{"compound": "(CH3)3CNH2 adsorbed on Si-terminated Mo3Si(110)", "method": "detailed balance with unit sticking on optB88-vdW//rev-vdW-DF2", "remark": "the same calculation in rev-vdW-DF2 missed its lab check on binding energies", "log10 k_des (s⁻¹) at 200 °C": 4.7, "log10 k_des (s⁻¹) at 300 °C": 6.9, "log10 k_des (s⁻¹) at 400 °C": 8.4}
{"compound": "CH₂NH–MoSi₂(110) adsorption system (tetragonal substrate, molybdenum/silicon surface termination)", "method": "detailed balance with unit sticking on r²SCAN+rVV10//rev-vdW-DF2", "remark": "the same calculation in rev-vdW-DF2 missed its lab check on binding energies", "log10 k_des (s⁻¹) at 200 °C": -6.8, "log10 k_des (s⁻¹) at 300 °C": -2.4, "log10 k_des (s⁻¹) at 400 °C": 0.6}
{"compound": "RuO2 adsorbed on Ru(10-11)", "method": "detailed balance with unit sticking on r²SCAN+rVV10//rev-vdW-DF2", "remark": "the same calculation in rev-vdW-DF2 missed its lab check on binding energies", "log10 k_des (s⁻¹) at 200 °C": -53.5, "log10 k_des (s⁻¹) at 300 °C": -41.0, "log10 k_des (s⁻¹) at 400 °C": -32.3}
{"compound": "TiF₃ adsorbed on C49 TiSi₂(021) with Si termination (a < c < b setting)", "method": "detailed balance with unit sticking on r²SCAN+rVV10//rev-vdW-DF2", "remark": "the same calculation in rev-vdW-DF2 missed its lab check on binding energies; the surface itself rearranges", "log10 k_des (s⁻¹) at 200 °C": -8.4, "log10 k_des (s⁻¹) at 300 °C": -3.8, "log10 k_des (s⁻¹) at 400 °C": -0.6}
{"compound": "CoCp2 adsorbed on Co(0001)", "method": "detailed balance with unit sticking on r²SCAN+rVV10//rev-vdW-DF2", "remark": "the same calculation in rev-vdW-DF2 missed its lab check on binding energies", "log10 k_des (s⁻¹) at 200 °C": 4.4, "log10 k_des (s⁻¹) at 300 °C": 6.6, "log10 k_des (s⁻¹) at 400 °C": 8.2}
{"compound": "Zn atom adsorbed on the Mo(110) surface", "method": "detailed balance with unit sticking on rev-vdW-DF2", "remark": "this method missed its lab check on binding energies", "log10 k_des (s⁻¹) at 200 °C": -1.7, "log10 k_des (s⁻¹) at 300 °C": 1.0, "log10 k_des (s⁻¹) at 400 °C": 2.9}
{"compound": "SiCl4 adsorbed on Ni/Si-terminated NiSi(111)", "method": "detailed balance with unit sticking on r²SCAN+rVV10//rev-vdW-DF2", "remark": "the same calculation in rev-vdW-DF2 missed its lab check on binding energies", "log10 k_des (s⁻¹) at 200 °C": 11.7, "log10 k_des (s⁻¹) at 300 °C": 12.3, "log10 k_des (s⁻¹) at 400 °C": 12.7}
{"compound": "SiH₃OC(CH₃)(CHC(CH₃)(O)) adsorbed on Co/Si-terminated CoSi(100)", "method": "detailed balance with unit sticking on optB88-vdW//rev-vdW-DF2", "remark": "the same calculation in rev-vdW-DF2 missed its lab check on binding energies; a lower, chelated state may have been missed", "log10 k_des (s⁻¹) at 200 °C": -10.1, "log10 k_des (s⁻¹) at 300 °C": -4.9, "log10 k_des (s⁻¹) at 400 °C": -1.2}